{"compound": "Ti3SSe5", "space_group": "P3m1", "method": "optB88-vdW", "DOS within ~0.2 eV of E_F [states/eV per atom]": 0.256, "isotropic shear modulus μ (Hill approximation) [GPa]": 23.24, "Hill-averaged Young's modulus [GPa]": 57.55, "elastic stiffness constant C11 [GPa]": 115.4, "elastic stiffness constant C12 [GPa]": 27.59, "elastic stiffness constant C13 [GPa]": 14.43}
{"compound": "L12 PtAu3", "space_group": "Pm-3m", "system": "+1% uniaxial strain along [111]", "method": "PBEsol", "remark": "doubtful: the k-mesh, or the interpolation on it, may be too coarse", "DOS within ~0.2 eV of E_F [states/eV per atom]": 0.461, "average Fermi velocity [10⁵ m/s]": 6.837}
{"compound": "Sn8AuAg", "space_group": "C222", "system": "using the NiAuSn8 cell parameters", "method": "PBE", "DOS within ~0.2 eV of E_F [states/eV per atom]": 0.455}
{"compound": "NaZn2", "space_group": "P6/mmm", "method": "PBE+D3(BJ)", "DOS within ~0.2 eV of E_F [states/eV per atom]": 0.307, "average Fermi velocity [10⁵ m/s]": 10.09}
{"compound": "ordered Zr0.5Ti0.5N", "space_group": "R-3m", "method": "WC", "DOS within ~0.2 eV of E_F [states/eV per atom]": 0.398, "average Fermi velocity [10⁵ m/s]": 6.757}
{"compound": "WTa2C3", "space_group": "Immm", "method": "PBE", "DOS within ~0.2 eV of E_F [states/eV per atom]": 0.363}
{"compound": "SnZrTe4", "space_group": "P2/m", "method": "LDA", "DOS within ~0.2 eV of E_F [states/eV per atom]": 0.497}
{"compound": "NaCl-type yttrium antimonide", "system": "P = 3 GPa", "method": "PW91", "DOS within ~0.2 eV of E_F [states/eV per atom]": 0.143}
{"compound": "Sn2CuAu", "space_group": "P-3m1", "method": "PBE", "DOS within ~0.2 eV of E_F [states/eV per atom]": 0.333, "average Fermi velocity [10⁵ m/s]": 11.18, "isotropic shear modulus μ (Hill approximation) [GPa]": 26.63, "Hill-averaged Young's modulus [GPa]": 71.54, "elastic stiffness constant C11 [GPa]": 102.2, "elastic stiffness constant C12 [GPa]": 67.20}
{"compound": "In2Pd3Ag3Au2", "space_group": "Pm", "system": "ordering with Pm symmetry, 58% of pairs unlike", "method": "WC", "DOS within ~0.2 eV of E_F [states/eV per atom]": 0.359}
{"compound": "Eu2ZnAl3", "space_group": "R-3m", "method": "WC", "remark": "doubtful", "DOS within ~0.2 eV of E_F [states/eV per atom]": 0.581, "spin polarisation of the electronic states near the Fermi level [%]": 26.99}
{"compound": "YO (yttrium monoxide)", "space_group": "F-43m", "system": "(110) in-plane biaxial strain of +2%", "method": "optB88-vdW", "DOS within ~0.2 eV of E_F [states/eV per atom]": 0.793, "average Fermi velocity [10⁵ m/s]": 3.778}
{"compound": "SnInLa4Si4", "space_group": "P4/m", "system": "P = 1.5 GPa", "method": "PBE", "DOS within ~0.2 eV of E_F [states/eV per atom]": 0.450}
{"compound": "Bi (bismuth)", "space_group": "Fm-3m", "method": "PBEsol+SOC", "remark": "doubtful", "DOS within ~0.2 eV of E_F [states/eV per atom]": 0.651}
{"compound": "ThCr2Si2-type Rh2BaAs2", "system": "+2% axial strain in the [100] direction", "method": "rSCAN", "DOS within ~0.2 eV of E_F [states/eV per atom]": 0.726}
{"compound": "TmYAg2", "space_group": "Fm-3m", "system": "-0.75% biaxial strain in the (111) plane", "method": "PBE", "DOS within ~0.2 eV of E_F [states/eV per atom]": 2.350, "average Fermi velocity [10⁵ m/s]": 1.587, "spin polarisation of the electronic states near the Fermi level [%]": -72.79, "largest atomic spin magnetic moment [μ_B]": 1.328, "E(ε) − E(0) [meV atom⁻¹]": 0.998, "⟨σ_∥⟩ (tension positive) [GPa]": -0.829}